Compound	Symmetry	Theory	Result
C14H12N2O4Pb	P-1	r2SCAN+rVV10	average atomic basin volume of nitrogen from Bader analysis 15.7 Å^3; average atomic basin volume of hydrogen from Bader analysis 5.6 Å^3; average atomic basin volume of lead from Bader analysis 23.1 Å^3; average atomic basin volume of carbon from Bader analysis 9.4 Å^3; average atomic basin volume of oxygen from Bader analysis 15.9 Å^3
ZrCrCo4	F-43m	r²SCAN	total magnetic moment per atom 1.64 μ_B/atom
Ca3Fe2W2O12	Pm	r2SCAN+U	theoretical direct band gap 2.56 eV; theoretical Eg (with SOC) 2.50 eV
Cl6GaInTh	P-31c	r2SCAN+rVV10	density-of-states mass of conduction electrons 12 m_e; 300 K effective density of conduction-band states NC 9.8e+20 cm^-3; splitting between the lowest and second-lowest conduction bands 0.00 eV; effective hole mass 1.6 m_e; DOS effective mass m*_DOS (holes) 1.9 m_e; effective density of states at the valence band edge at 300 K 6.4e+19 cm^-3
Ag2BaGeS3Se	P1	r2SCAN+rVV10	C44 18.6 GPa; C55 17.3 GPa; C66 21.1 GPa; C14 -5.1 GPa; C15 7.1 GPa; C16 -9.0 GPa
Na3PaS8Y3	R-3m	r²SCAN	theoretical direct band gap 0.50 eV; theoretical Eg (with SOC) 0.36 eV
Cr2CuO6	P-1	r2SCAN+U	Cr NQCC (absolute value) 22.6 MHz; highest Cr NQR frequency 12.9 MHz
AlNpO3	R-3c	r²SCAN	VB1–VB2 splitting in the spin channel of the VBM 0.01 eV
CuFeGa2Pd4	P4/mmm	r²SCAN	ħω_p 4.55 eV; r.m.s. Fermi speed 5.10 ×10⁵ m/s; ρλ 13.9 ×10⁻¹⁶ Ω m²; ħω_p,min 2.83 eV; largest principal plasma frequency 5.20 eV; ρλ product along the best axis 10.8 ×10⁻¹⁶ Ω m²
Cl2In2O5Ra3	I4/mmm	r2SCAN shifted to the HSE06 gap	long-wavelength index of refraction 1.95; ε_inf 3.79; index of refraction at 589 nm 2.00; long-wavelength Δn 0.037; birefringence at a wavelength of 589 nm 0.047; absorption threshold for vertical transitions at α = 1 μm⁻¹ 3.28 eV
In3PdSr3	C2/m	r²SCAN	Sr 4d partial density of states at the Fermi level per eV per Sr atom 0.44; Pd 4d partial density of states at the Fermi level per eV per Pd atom 0.18; In 5s partial density of states at the Fermi level per eV per In atom 0.038; In 5p partial density of states at the Fermi level per eV per In atom 0.66
NiCu4Au2	I4/mmm	r²SCAN	L* value 84; a* value -1; CIE 1976 b* coordinate 2; metric chroma C*ab 2
INaO6Sr2	P2_1/c	r²SCAN	iodine 5p occupation number per atom 1.4; DOS-weighted average of E − E_VBM over occupied I 5p states -5.53 eV; oxygen 2p occupation number per atom 5.1; DOS-weighted average of E − E_VBM over occupied O 2p states -1.80 eV
AsCHfTi	P-3m1	r²SCAN	average atomic basin volume of hafnium from Bader analysis 12.4 Å^3; average atomic basin volume of titanium from Bader analysis 9.2 Å^3; average atomic basin volume of carbon from Bader analysis 14.6 Å^3; average atomic basin volume of arsenic from Bader analysis 22.2 Å^3
phase Pi Al3H3O10Si2	-	r2SCAN shifted to the HSE06 gap	absorption threshold for vertical transitions at α = 1 μm⁻¹ 7.98 eV; theoretical absorption onset energy minus bandgap 0.31 eV; absorption threshold for vertical transitions at α = 10 μm⁻¹ 8.90 eV; 589 nm absorption coefficient due to k-conserving transitions 0.00 per μm; ideal solar conversion efficiency of a 0.5 micron thick PV cell without phonon-assisted absorption 0.0 %
Ca13F43In6	R3	r²SCAN	indium 5s occupation number per atom 0.5; DOS-weighted average of E − EF over occupied In 5s states -8.84 eV; indium 5p occupation number per atom 0.5; DOS-weighted average of E − EF over occupied In 5p states -8.45 eV; fluorine 2p occupation number per atom 5.7; DOS-weighted average of E − EF over occupied F 2p states -7.19 eV